formula & system & functional & remark & equilibrium trap charge state with the Fermi level at Ev of GaN [e] \\
\hline
near-interface N vacancy in SiO2/GaN(1-100) & 1.8 Å into the GaN from interface 2, at a site bonded to 4 Ga & HSE & one site in one model; shallow levels aren't counted; the defect moves or rebonds away from this site; a charge may be bound only by the small cell & 3 \\